DFT results

We ran LDA on orthorhombic Zn3Ag (Cmmm) (remark: without LO-TO splitting) and found that its top optical phonon is 246 cm-1.
We ran HSE06 on cubic MgTiCuZn (F-43m) (pressurized to 10 GPa) (remark: without LO-TO splitting) and found that its top optical phonon is 324 cm-1.
We ran r²SCAN on trigonal Ga4In2PSb5 (P3m1) (+2.4% biaxial strain in (11-20), no Poisson relaxation) (remark: without LO-TO splitting) and found that its top optical phonon is 324 cm-1.
When orthorhombic Ag2HgGeSe2Te2 (Fmm2) (uniaxially strained by -1.5% along [100]) is calculated with GGA-PBEsol (remark: without LO-TO splitting), the top optical phonon is 239 cm-1.
We ran PET-OMat-S (machine-learned potential) on cubic CaYIr4 (F-43m) (under biaxial strain of +1% in the (001) plane) (remark: without LO-TO splitting) and found that its top optical phonon is 221 cm-1.
When orthorhombic ordered YIn1.5Al1.5 (Pmmm) is calculated with MACE-MPA-0 (machine-learned potential) (remark: without LO-TO splitting), the top optical phonon is 212 cm-1.
We ran r²SCAN on tetragonal Sc2HfNbGe2 (P-4m2) (using the Sc2TiNbGe2 cell parameters) (remark: without LO-TO splitting) and found that its top optical phonon is 270 cm-1.
We ran PET-OMat-S (machine-learned potential) on cubic TaAlCu4 (F-43m) (remark: without LO-TO splitting) and found that its top optical phonon is 365 cm-1.
When monoclinic K2Cd2SnTe4 (C2/m) is calculated with r²SCAN (remark: without LO-TO splitting), the top optical phonon is 164 cm-1.
When ScAl2N3 (I-4m2) (-1.5% uniaxial strain along [100]) is calculated with r²SCAN (remark: without LO-TO splitting), the top optical phonon is 776 cm-1.
We ran GGA-PBEsol on InB2NSb2 (Cm) (remark: without LO-TO splitting) and found that its top optical phonon is 951 cm-1.
When laitakarite (Bi4Se3) (R-3m) (under biaxial strain of +1% in the (0001) plane) is calculated with SevenNet-0+D3(BJ) (machine-learned potential) (remark: without LO-TO splitting), the top optical phonon is 149 cm-1.